Simulation summary

When vacancy-mediated Pd diffusion in molybdenum phosphide (space group P-6m2, no. 187) (on Mo's site, paired with a vacancy of Mo) is calculated with PBEsol on r²SCAN geometries (remark: the same calculation in r2SCAN missed its lab check; a structure wasn't relaxed in its final electronic state; an upper bound), the activation energy of diffusion at a fixed vacancy concentration is 3.87 eV.
We ran PBEsol on r²SCAN geometries on vacancy-mediated Fe diffusion in titanium monosilicide (space group Pnma, no. 62) (on Ti's site, paired with a vacancy of Ti, axes b < c < a) (remark: the same calculation in r2SCAN missed its lab check) and found that its activation energy of diffusion at a fixed vacancy concentration is 2.87 eV.
When vacancy-mediated Zr diffusion in iridium oxide (space group P4$_2$/mnm, no. 136) (on Ir's site, paired with a vacancy of Ir) is calculated with r2SCAN meta-GGA (remark: this method missed its lab check; a structure wasn't relaxed in its final electronic state), the activation energy of diffusion at a fixed vacancy concentration is 4.73 eV.
When vacancy-mediated Na diffusion in trimolybdenum silicide (space group Pm-3n, no. 223) (on Mo's site, paired with a vacancy of Mo) is calculated with PBEsol on r²SCAN geometries (remark: the same calculation in r2SCAN missed its lab check), the activation energy of diffusion at a fixed vacancy concentration is 2.49 eV.
We ran RPBE on r²SCAN geometries on vacancy-mediated Pt diffusion in nickel monosilicide (space group Pnma, no. 62) (starting from Pt on Si's site and a vacancy of Si, whose lowest pair has Pt moved to Ni's site, axes b < a < c) (remark: the same calculation in r2SCAN missed its lab check; may not be converged with the cell's size) and found that its activation energy of diffusion at a fixed vacancy concentration is 1.05 eV.
When vacancy-mediated Pd diffusion in tantalum carbide (space group Fm-3m, no. 225) (on C's site, paired with a vacancy of C) is calculated with r2SCAN meta-GGA (remark: this method missed its lab check), the activation energy of diffusion at a fixed vacancy concentration is 3.21 eV.
We ran PBEsol on r²SCAN geometries on vacancy-mediated Ga diffusion in tantalum nitride (space group P-6m2, no. 187) (on N's site, paired with a vacancy of N) (remark: the same calculation in r2SCAN missed its lab check; may not be converged with the cell's size) and found that its activation energy of diffusion at a fixed vacancy concentration is 3.02 eV.
When La migration by the vacancy mechanism in W2C (space group P-31m) (on W's site, paired with a vacancy of W) is calculated with RPBE on r²SCAN geometries (remark: the same calculation in r2SCAN missed its lab check), the activation energy of diffusion at a fixed vacancy concentration is 2.02 eV.
We ran optB86b-vdW on r²SCAN geometries on vacancy-mediated Rh diffusion in hafnium nitride (space group Fm-3m, no. 225) (on N's site, paired with a vacancy of N) (remark: the same calculation in r2SCAN missed its lab check) and found that its activation energy of diffusion at a fixed vacancy concentration is 3.29 eV.
We ran PBEsol on r²SCAN geometries on Fe migration by the vacancy mechanism in TiC (space group Fm-3m) (on C's site, paired with a vacancy of C) (remark: the same calculation in r2SCAN missed its lab check; a lower path may be missing) and found that its activation energy of diffusion at a fixed vacancy concentration is 1.82 eV.
We ran RPBE on r²SCAN geometries on vacancy-mediated Ge diffusion in vanadium nitride (space group P-6m2, no. 187) (on V's site, paired with a vacancy of V) (remark: the same calculation in r2SCAN missed its lab check; a structure wasn't relaxed in its final electronic state) and found that its activation energy of diffusion at a fixed vacancy concentration is 2.13 eV.
When vacancy-mediated Ir diffusion in titanium disilicide (space group Cmcm, no. 63) (on Ti's site, paired with a vacancy of Ti, axes a < c < b) is calculated with r2SCAN meta-GGA (remark: this method missed its lab check), the activation energy of diffusion at a fixed vacancy concentration is 3.92 eV.
When vacancy-assisted diffusion of substitutional Cd on N sites in TiTaN$_2$ (space group I4$_1$/amd, no. 141) (an ordered alloy) is calculated with RPBE on r²SCAN geometries (remark: the same calculation in r2SCAN missed its lab check), the activation energy of diffusion at a fixed vacancy concentration is 1.70 eV.
We ran PBEsol on r²SCAN geometries on vacancy-mediated Pd diffusion in platinum dialuminide (space group Fm-3m, no. 225) (on Al's site, paired with a vacancy of Al) (remark: the same calculation in r2SCAN missed its lab check) and found that its activation energy of diffusion at a fixed vacancy concentration is 0.92 eV.
We ran optB86b-vdW on r²SCAN geometries on vacancy-mediated Ta diffusion in diniobium nitride (space group P-31m, no. 162) (on Nb's site, paired with a vacancy of Nb) (remark: the same calculation in r2SCAN missed its lab check) and found that its activation energy of diffusion at a fixed vacancy concentration is 3.35 eV.
We ran optB86b-vdW on r²SCAN geometries on vacancy-mediated Cd diffusion in molybdenum mononitride (space group Pnma, no. 62) (on Mo's site, paired with a vacancy of Mo, axes b < c < a) (remark: the same calculation in r2SCAN missed its lab check; the perfect host can distort, which makes this less sure; a structure wasn't relaxed in its final electronic state) and found that its activation energy of diffusion at a fixed vacancy concentration is 2.61 eV.
We ran RPBE on r²SCAN geometries on vacancy-mediated Os diffusion in ScAl (space group Pm-3m, no. 221) (starting from Os on Sc's site and a vacancy of Sc, whose lowest pair has Os moved to Al's site) (remark: the same calculation in r2SCAN missed its lab check) and found that its activation energy of diffusion at a fixed vacancy concentration is 1.04 eV.
We ran r2SCAN meta-GGA on Rh migration by the vacancy mechanism in WSi2 (space group I4/mmm) (on Si's site, paired with a vacancy of Si) (remark: this method missed its lab check; may not be converged with the cell's size; an upper bound) and found that its activation energy of diffusion at a fixed vacancy concentration is 0.60 eV.
We ran r2SCAN meta-GGA on vacancy-mediated Rh diffusion in molybdenum disilicide (space group I4/mmm, no. 139) (on Mo's site, paired with a vacancy of Mo) (remark: this method missed its lab check; may not be converged with the cell's size; an upper bound) and found that its activation energy of diffusion at a fixed vacancy concentration is 5.89 eV.
We ran r2SCAN meta-GGA on Mg migration by the vacancy mechanism in Mo2C (space group Pbcn) (on Mo's site, paired with a vacancy of Mo, axes a < c < b) (remark: this method missed its lab check) and found that its activation energy of diffusion at a fixed vacancy concentration is 2.57 eV.
We ran r2SCAN meta-GGA on vacancy-mediated Re diffusion in ruthenium aluminide (space group Pm-3m, no. 221) (starting from Re on Ru's site and a vacancy of Ru, whose lowest pair has Re moved to Al's site) (remark: this method missed its lab check; an upper bound) and found that its activation energy of diffusion at a fixed vacancy concentration is 2.07 eV.
When vacancy-mediated Rh diffusion in tantalum disilicide (space group P6$_2$22, no. 180) (on Ta's site, paired with a vacancy of Ta) is calculated with optB86b-vdW on r²SCAN geometries (remark: the same calculation in r2SCAN missed its lab check; an upper bound; a lower path may be missing), the activation energy of diffusion at a fixed vacancy concentration is 5.04 eV.
When vacancy-mediated Be diffusion in titanium diboride (space group P6/mmm, no. 191) (on Ti's site, paired with a vacancy of Ti) is calculated with RPBE on r²SCAN geometries (remark: the same calculation in r2SCAN missed its lab check; may not be converged with the cell's size), the activation energy of diffusion at a fixed vacancy concentration is 4.53 eV.
We ran PBEsol on r²SCAN geometries on vacancy-assisted diffusion of substitutional Bi on Ti sites in Ti$_2$CN (space group I4$_1$/amd, no. 141) (an ordered alloy) (remark: the same calculation in r2SCAN missed its lab check) and found that its activation energy of diffusion at a fixed vacancy concentration is 3.94 eV.
When Re migration by the vacancy mechanism in Ru2Al3 (space group I4/mmm) (on Al's site, paired with a vacancy of Al) is calculated with optB86b-vdW on r²SCAN geometries (remark: the same calculation in r2SCAN missed its lab check), the activation energy of diffusion at a fixed vacancy concentration is 0.69 eV.
When vacancy-mediated Nb diffusion in titanium silicon carbide (space group P6$_3$/mmc, no. 194) (on Si's site, paired with a vacancy of Si) is calculated with r2SCAN meta-GGA (remark: this method missed its lab check), the activation energy of diffusion at a fixed vacancy concentration is 1.19 eV.
When Ga migration by the vacancy mechanism in HfC (space group Fm-3m) (on C's site, paired with a vacancy of C) is calculated with r2SCAN meta-GGA (remark: this method missed its lab check), the activation energy of diffusion at a fixed vacancy concentration is 3.27 eV.
When vacancy-mediated Bi diffusion in titanium nitride (space group Fm-3m, no. 225) (on N's site, paired with a vacancy of N) is calculated with RPBE on r²SCAN geometries (remark: the same calculation in r2SCAN missed its lab check), the activation energy of diffusion at a fixed vacancy concentration is 2.33 eV.
When vacancy-mediated Hf diffusion in ruthenium monosilicide (space group Pm-3m, no. 221) (on Si's site, paired with a vacancy of Si) is calculated with r2SCAN meta-GGA (remark: this method missed its lab check), the activation energy of diffusion at a fixed vacancy concentration is 3.98 eV.
We ran RPBE on r²SCAN geometries on vacancy-mediated Os diffusion in zirconium nitride (space group Fm-3m, no. 225) (on Zr's site, paired with a vacancy of Zr) (remark: the same calculation in r2SCAN missed its lab check; a structure wasn't relaxed in its final electronic state) and found that its activation energy of diffusion at a fixed vacancy concentration is 2.19 eV.
When La migration by the vacancy mechanism in Ni2Si (space group Pnma) (on Ni's site, paired with a vacancy of Ni, axes b < a < c) is calculated with optB86b-vdW on r²SCAN geometries (remark: the same calculation in r2SCAN missed its lab check; the whole cell distorts, so it may depend on the cell's size), the activation energy of diffusion at a fixed vacancy concentration is 0.71 eV.
When vacancy-mediated Zn diffusion in Ti$_2$AlC (space group P6$_3$/mmc, no. 194) (on Al's site, paired with a vacancy of Al) is calculated with RPBE on r²SCAN geometries (remark: the same calculation in r2SCAN missed its lab check), the activation energy of diffusion at a fixed vacancy concentration is 0.75 eV.